DFT results

Compound & Space group & Case & Method & Result \\
\hline
Mo1 Nb1 Ta1 W1 & P4mm, no. 99 & (110) face, slab thickness = 4.5 Å & vdW-DF-C09 & computed bandgap 0.0 eV \\
Mg1 Se4 Te1 Zn4 & Imm2, no. 44 & - & PBEsol & effective mass of electrons 0.10 mₑ \\
Ba1 In1 Rh2 & R-3m, no. 166 & (10-10) face, slab thickness = 8.0 Å & LDA & density of states within about 0.2 eV of the Fermi energy 0.763 states/eV per atom \\
Au3 Bi2 Sb1 & - & (100) film, thickness ≈ 14 Å, indexed as {11-20} in the underlying hexagonal cell, Pb substituted for the outermost Bi & optB88-vdW & E_vac − E_F 4.2 eV \\
Hf5 Ru6 Sn1 & Immm, no. 71 & (001) face, slab thickness = 20.4 Å & r2SCAN & surface energy per unit area 2.7 J m⁻² \\
La1 Si2 Sr1 Zn2 & - & (11-20) film, ~8 Å thick, indexed on the ordered crystal's axes, outermost La replaced by Y & PBEsol & E_vac − E_F 3.6 eV \\
Al1 Mg2 Pt3 & Cmmm, no. 65 & (010) face, slab thickness = 12.3 Å & HSE06 & density of states within about 0.2 eV of the Fermi energy 0.278 states/eV per atom \\
Ge4 S6 Se1 Te1 & R3m, no. 160 & - & r2SCAN & ΔE_f -0.2 eV atom⁻¹ \\